DFT results

| Formula | Method | Remark | Harmonic free energy of adsorption at 10 Pa (200 °C) [eV] | Harmonic free energy of adsorption at 10 Pa (300 °C) [eV] | Harmonic free energy of adsorption at 10 Pa (400 °C) [eV] |
|---|---|---|---|---|---|
| Si-terminated MoSi2(10-11) slab (hexagonal bulk structure) with MoI3 adsorbed | RPBE//rev-vdW-DF2 | the same calculation in rev-vdW-DF2 missed its lab check on binding energies; the surface itself rearranges; some starts fell apart, so it may be short-lived | -1.07 | -0.77 | -0.47 |
| CH2NH adsorbate on Mo(111) | RPBE//rev-vdW-DF2 | the same calculation in rev-vdW-DF2 missed its lab check on binding energies | -0.31 | -0.05 | 0.21 |
| SiH2Cl2 adsorbed on Si-terminated HfSi(210) (axes b < c < a) | RPBE//rev-vdW-DF2 | the same calculation in rev-vdW-DF2 missed its lab check on binding energies | 0.61 | 0.87 | 1.12 |
| CO on the Al-terminated (100) surface of RuAl | optB88-vdW//rev-vdW-DF2 | the same calculation in rev-vdW-DF2 missed its lab check on binding energies | 0.22 | 0.44 | 0.66 |
| HN(CH3)2* on Al/Sc-terminated Al3Sc(111) | rev-vdW-DF2 | this method missed its lab check on binding energies | 0.11 | 0.36 | 0.60 |
| SiF2I2/C54-TiSi2(111) (Si-terminated) | r2SCAN+rVV10//rev-vdW-DF2 | the same calculation in rev-vdW-DF2 missed its lab check on binding energies | 0.84 | 1.10 | 1.36 |
| SiBrI3 on the Si-terminated (110) surface of Mo3Si | r2SCAN+rVV10//rev-vdW-DF2 | the same calculation in rev-vdW-DF2 missed its lab check on binding energies | -1.01 | -0.73 | -0.46 |
| SiI3N(C(CH3)(NCH(CH3)2))(CH(CH3)2)(ad) on the (111) face of NiSi ending in a mixed Ni–Si layer | optB88-vdW//rev-vdW-DF2 | the same calculation in rev-vdW-DF2 missed its lab check on binding energies; a lower, chelated state may have been missed | 0.69 | 1.02 | 1.34 |
| MoOCl3 bound to the (001) face of β-Mo2N terminated by both molybdenum and nitrogen | optB88-vdW//rev-vdW-DF2 | the same calculation in rev-vdW-DF2 missed its lab check on binding energies | -4.03 | -3.71 | -3.38 |
| AlF* on Al/Co-terminated CoAl(110) | rev-vdW-DF2 | this method missed its lab check on binding energies | -1.66 | -1.43 | -1.20 |
| RhCp(CO)2 adsorbed on Si-terminated MnP-type RhSi(011) (axes b < a < c) | optB88-vdW//rev-vdW-DF2 | the same calculation in rev-vdW-DF2 missed its lab check on binding energies; some starts fell apart, so it may be short-lived | -0.59 | -0.30 | -0.01 |
| CH3NCCH2 adsorbed on Si-terminated NiSi2(111) | rev-vdW-DF2 | this method missed its lab check on binding energies | -0.67 | -0.37 | -0.08 |